Computed values

r²SCAN run on CuBe (Pm-3m), slip by 1/2[11-1] on (112) (remark: not checked against measurements) finished: unstable stacking-fault energy, relaxed only along the normal = 846 mJ/m², u_max/u_slip on the γ-line, with relaxation only perpendicular to the slip plane = 0.52, theoretical shear strength from the maximum slope of the γ-surface slip path, with relaxation only perpendicular to the slip plane = 11.43 GPa, generalized stacking fault energy (GSFE) at the end of the slip path, relaxed only normal to the fault plane = 353 mJ/m²
ωB97M-V/SMD//B3LYP-D4 with 12 explicit outer waters run on dissociation of [Ba(NH₃)(H₂O)₈]²⁺ into [Ba(NH₃)(OH)(H₂O)₅]⁺, H⁺ and 2 H₂O in water (remark: this method missed its lab check; the method's mean absolute error on like measurements is 1.6 log units) finished: −log₁₀ Ka (T = 25 °C) = 14.4, standard Gibbs free energy change for the reaction at 25 °C = 82.0 kJ/mol
rev-vdW-DF2 run on CHCCHCHC on a tetragonal MoSi₂(110) surface terminated by both Mo and Si atoms finished: Bader net charge Q_ads = -3.42 e, work-function difference between the surface with and without the adsorbate, one adsorbate per 1.25 nm² = -0.15 eV, highest unscaled harmonic adsorbate frequency ω_max = 3033 cm-1
LAK + Boltzmann transport with a constant mean free path run on sodium thallide (No. 63), crystal structure from r²SCAN, lattice constants ordered c < b < a (remark: the same calculation in r2SCAN missed its lab check; a component's sign depends on the scattering that is assumed; so anisotropic that a polycrystal's value can lie far from the mean) finished: ordinary RH (B ∥ a, B → 0, 295 K) = 1.64 ×10⁻¹⁰ m³/C, ordinary Hall effect (OHE) coefficient in a weak b-axis magnetic field at 295 K (negative for electrons) = -4.58 ×10⁻¹⁰ m³/C, weak-field ordinary Hall constant at 295 K for a c-axis field (positive if hole-like) = 1.43 ×10⁻¹⁰ m³/C, ordinary RH at 295 K (low-field limit, directional average, negative if electron-like) = -0.505 ×10⁻¹⁰ m³/C
CCSD(T)//ωB97X-D3(BJ) run on gas-phase EI fragmentation Ru(O₂CH)₂ + e⁻ → [O₂CH]⁺ (rearrangement ion) + Ru(O₂CH) + 2e⁻ (remark: not checked against measurements) finished: thermodynamic threshold (T = 0 K) = 12.14 eV
DD-RSH-CAM run on cubic zinc telluride, molybdenum interstitial (remark: a lower state may be missing; this method missed its lab check on levels) finished: no-phonon line energy for electron trapping by the defect in charge state +2 = 1.77 eV, dFC (electron capture, initial charge state +2) = 0.30 eV, avg. phonon energy (e⁻ capture at q = +2) = 16 meV, lower limit on the Huang–Rhys factor for electron capture by a center of charge +2 = 18.6, classical ΔEb for nonradiative electron capture at charge +2 = 1.77 eV, peak photon energy emitted if electron capture by the +2 charge state is radiative = 1.47 eV
PBE0-D3(BJ)/SMD//B3LYP-D4 run on the aqueous cleavage of the Si-N bond of Si(NH2)3-NHSiH3 (a cluster model of silicon nitride) by water (helped by H2PO4⁻), 3 further explicit waters, etchant at 1 mol/L, associative path (remark: this method missed its lab check; the change with temperature is unreliable; another path, with a much lower barrier, may be taken instead; ωB97M-V's Si-N barriers are far below those from measured etch rates) finished: log10(k_Eyring/s⁻¹) per bond at 80 °C with 1 mol/L etchant = 6.9, log10(k_Eyring/s⁻¹) per bond at 160 °C with 1 mol/L etchant = 6.3
ωB97X-D3(BJ) run on gaseous ZrCl(OMe)3, name: chlorotrimethoxozirconium finished: ZPVE = 3.436 eV
r2SCAN+rVV10 run on organosilicate glass (SiCOH) with one methyl group to each Si (modelled as Si22C22O33H66), reaction Si-CH3 + NH3 → Si-NH2 + CH4 of one molecule with one Si-CH3 bond, at one 1.84 Å bond picked for a low transition state, with the attacked Si bonded to 3 O and 1 C, and the leaving C to 3 H and 1 Si at angles of 111°, 111° and 112° to the bond, with the molecule beside it, before it reacts (remark: the glass is a bond-switching model) finished: distance between the attacked Si and the leaving C = 1.84 Å, Si···N separation of the attacked centre and the guest molecule's N = 4.15 Å, r(N_mol···H_transferred) = 1.02 Å, distance between the leaving C and the transferred H = 3.42 Å
r2SCAN+rVV10//rev-vdW-DF2 run on C₆H₆/TiSi(210) adsorption system (Si-terminated surface, crystal axes chosen so that b < c < a) (remark: the same calculation in rev-vdW-DF2 missed its lab check) finished: ΔE_ads (negative for stable adsorption) = -0.69 eV, ΔEf [CH₄(g)/H₂(g) reference] = 6.58 eV
ωB97M-V//ωB97X-D3(BJ) run on gas-phase dissociation Ge(OH)(dmap)⁻ (rearranged) → Ge(dmap)⁻ (rearranged) + OH, dmap: 1-dimethylamino-2-propoxo (remark: not checked against measurements; the ion is at best metastable; a dipole-bound anion wouldn't show in this basis) finished: E_diss at 0 K = 4.08 eV
r2SCAN+rVV10 run on tetragonal (P42/nmc) Hf0.5Zr0.5O2 with Gd on 6.25% of the cation sites, Sc on 6.25% of the cation sites and compensating vacancies on 3.12% of the O sites, stress-free, one quasi-random Hf14Zr14Gd2Sc2O62 cell (remark: this method missed its lab check; the polar phase is strongly distorted) finished: energy difference from the polar Pca2_1 phase, E − E(Pca2_1) = -5.3 meV per formula unit
transition-state theory on rev-vdW-DF2//r2SCAN+rVV10 run on amorphous HfO₂ surface with an OH density of 6.7 nm⁻², reaction O-H* + Hf(MeCp)2Me2 → O-Hf(MeCp)2Me* + CH4 (Hf(MeCp)2Me2 = dimethylbis(methylcyclopentadienyl)hafnium), 1.19 nm² periodic slab, gas held at 10 Pa (remark: not checked against measurements; one patch of a glass that a learned potential made) finished: Arrhenius activation energy for product desorption into the gas phase at 250 °C = 0.12 eV, base-10 logarithm of the product desorption rate constant in s⁻¹ at 250 °C = 11.8
HSE06 (partly with r2SCAN force constants) + T-matrix and Boltzmann transport run on 3C-silicon carbide (No. 216), fluorine on the carbon site, 1E20 defects/cc, defect charge +3, free-carrier scattering off (remark: the same calculation in r2SCAN missed its lab check on dopants that give free carriers; the defect's scattering is probably a little low; rough, as a distortion around the defect is nearly unstable) finished: mean inverse phonon lifetime at 2 THz from defect-induced force-constant changes alone = 1.2 ns⁻¹, mean inverse phonon lifetime at 3 THz from defect-induced force-constant changes alone = 14 ns⁻¹, mean inverse phonon lifetime at 4 THz from defect-induced force-constant changes alone = 410 ns⁻¹, mean inverse phonon lifetime at 6 THz from defect-induced force-constant changes alone = 55 ns⁻¹, mean inverse phonon lifetime at 8 THz from defect-induced force-constant changes alone = 58 ns⁻¹, mean inverse phonon lifetime at 12 THz from defect-induced force-constant changes alone = 72 ns⁻¹
r2SCAN-D4//ωB97X-D3(BJ) run on gaseous GaH(NH3), name: amminehydridogallium (remark: not checked against measurements) finished: vertical IE = 7.20 eV, adiabatic ionization energy = 6.86 eV
RPBE//r2SCAN+rVV10 run on TiN(111) + 1 ML O (next-layer N sites) + 1/3 ML H (on O), reaction C5H13O2Si* + H* → C3H8 + C2H6O2Si* at a full inhibitor layer of trimethoxy(propyl)silane (bound by Si(nPr)(OMe)3 + H* → SiC5H13O2* + CH4O; 1.8 per nm²), supercell area of 1.62 nm² (remark: r2SCAN+rVV10 missed its lab check on layers' densities and losses; a higher saddle may lie on the way) finished: activation energy Ea = 1.86 eV
DD-PBE0 run on Cl-for-O substitution in amorphous In-Ga oxide with 1 In to every 1 Ga, O site with d(O–Ga) = 1.83 Å and d(O–In) = 2.11, 2.16 Å in the defect-free cell (remark: a learned potential made the glass; not checked against measurements; one site in one model) finished: reaction energy Er for occupying the vacant O site from ½Cl₂ (charge state going from 0 to +1, electron chemical potential at the CBM, negative if downhill) = -1.62 eV, reaction energy Er for occupying the vacant O site from ½Cl₂ (charge state going from +2 to +1, electron chemical potential at the CBM, negative if downhill) = -3.22 eV
RPBE on rescaled r2SCAN geometries run on copper (No. 225), cleavage fracture on a (110) plane decorated with Sn_Cu substitutional defects, Sn areal density 2.77 nm⁻², i.e. 1 per 4 in-plane primitive cells, uncharged cell, interlayer spacing 1.26 Å at the cut (remark: not checked against measurements) finished: energy per unit cross-sectional area to cleave into two relaxed surfaces = 2.11 J/m²
r²SCAN run on alpha-Al2O3 (R-3c), Hf on Al's site next to interstitial H, charge 0, C3 symmetry finished: H–Hf bond length at the defect = 1.725 Å, net spin magnetic moment = 0 μB
B2GP-PLYP-D3(BJ)//ωB97X-D3(BJ) run on gas-phase dissociative ionization e⁻ + MoO2(acac)2 → MoO(acac)2⁺ + O + 2 e⁻, acac: acetylacetonato (remark: not checked against measurements) finished: thermodynamic threshold (T = 0 K) = 11.13 eV
PBE0-D3(BJ) run on gaseous HfCpBr3 finished: closest Hf-C separation between the central atom and its ligands = 2.468 Å, maximum centre–ligand Hf–C bond distance = 2.477 Å, distance from the central Hf to the ligand Br atom = 2.489 Å, intrinsic atomic orbital charge on the central Hf = 1.11 e, Bader partial charge on the Hf centre = 2.24 e
r2SCAN+rVV10 run on wurtzite AlN with Sc on 16.7% of the cation sites, (0001) film at +3% biaxial strain, one quasi-random Al40Sc8N48 cell (remark: not checked against measurements) finished: clamped static relative permittivity perpendicular to the c axis = 9.13, ε33^S (static) = 12.54
rev-vdW-DF2 run on CH₃CO(ads) → CH₂CO(ads) + H(ads) on the W(110) surface finished: carbon-hydrogen distance in the activated complex (bond being broken) = 1.54 Å, absolute value of the transition-state imaginary frequency, frozen slab = 977 cm-1, total net Bader charge of the adsorbed species in the TS geometry = -1.34 e, zero-point energy correction to the forward activation energy = -0.12 eV
CCSD(T)//ωB97X-D3(BJ) run on gas-phase dissociative electron attachment e⁻ + EtCpH → EtCp⁻ + H, parent molecule: 1-ethylcyclopentadiene (remark: not checked against measurements) finished: thermodynamic threshold (T = 0 K) = 1.74 eV
r²SCAN run on fcc Ir (Fm-3m), Pt migration by the vacancy mechanism, path: the lowest for long-range travel, on Ir's site, paired with a vacancy of Ir (remark: the same calculation in PBEsol missed its lab check) finished: lowest eigenvalue of the saddle-point elastic dipole tensor relative to the orientation-averaged ground state (positive for lattice expansion) = -1.4 eV, intermediate principal component of the activation elastic dipole, saddle point minus orientation-averaged ground state (positive if it expands the crystal) = 6.3 eV, maximum eigenvalue of the elastic dipole difference P_saddle − ⟨Pgs⟩, with ⟨ ⟩ the average over orientations (positive = expansive) = 20.6 eV
HSE run on a Si dangling bond (backed by three O) with added OH near the interface of SiO2 on Si0.75Ge0.25(110) strained to Si, 4.3 Å into the amorphous SiO2 from interface 2 (remark: one site in one model) finished: net spin polarization N↑ − N↓ in charge state 0 = 0.00 μB
r2SCAN with semicore states run on amorphous 4:1:1 indium-gallium-zinc oxide, In atom (bonded to 5 O at 2.05 to 2.30 Å), defect-free quenched configuration #1 (remark: such values missed their lab check, which had only other elements; a learned potential made the glass) finished: C_Q(¹¹⁵In) = 116 MHz
r²SCAN run on Si on the Ni sublattice at the Σ7 (321)[1̄11] symmetric tilt GB of CsCl-ordered NiAl, solute on the most highly compressed Ni site, 0.92 nm² of boundary per solute atom (remark: not checked against measurements; the solute relaxes over 1 Å off that site) finished: segregation energy from substitutional solution in the NiAl bulk (negative when the solute is bound) = -0.56 eV
r2SCAN+rVV10 run on wurtzite Al₀.₈₃Sc₀.₁₇N doped with 2.08% Lu on the cation sites, fully relaxed, single Al₃₉Sc₈LuN₄₈ SQS, single domain (remark: this method missed its lab check) finished: piezoelectric strain coefficient d33 = 10.7 pm/V, piezoelectric strain coefficient d31 = -4.2 pm/V, piezoelectric strain coefficient d15 = -2.9 pm/V, piezoelectric strain coefficient d33,f of a laterally clamped film, along c = 6.96 pm/V
binary-encounter-Bethe (BEB) theory on Hartree-Fock orbitals with an ωB97M-V threshold run on gaseous AlH2(iBu), name: dihydrido(isobutyl)aluminium (remark: not checked against measurements) finished: Maxwellian electron-impact ionization rate coefficient at Te = 2 eV = 3.2e-16 m³/s, Maxwellian electron-impact ionization rate coefficient at Te = 3 eV = 2.8e-15 m³/s, Maxwellian electron-impact ionization rate coefficient at Te = 5 eV = 1.9e-14 m³/s, Maxwellian electron-impact ionization rate coefficient at Te = 10 eV = 1e-13 m³/s
r²SCAN run on wurtzite ZnO (P63mc), vacancy of O, charge 0 (remark: the vacancy's electrons may be shared out unevenly) finished: mean Bader charge on 4 Zn atoms at 1.7 Å from the defect centre = 0.96 e, mean Bader charge on 6 O atoms at 3.1 Å from the defect centre = -1.27 e, mean Bader charge on 6 O atoms at 3.2 Å from the defect centre = -1.27 e, atoms-in-molecules (AIM) charge of one zinc atom 3.3 Å from the defect's center = 1.26 e, mean Bader charge on 2 O atoms at 5.2 Å from the defect centre = -1.27 e
r²SCAN run on SiGe (F-43m) with In on 3.12% of the Ge sites (7.3×10²⁰ cm⁻³), ordered alloy, periodic array of neutral dopants, at the undoped r2SCAN lattice, no spin-orbit coupling (remark: not checked against measurements) finished: number of free holes contributed by each dopant atom = 1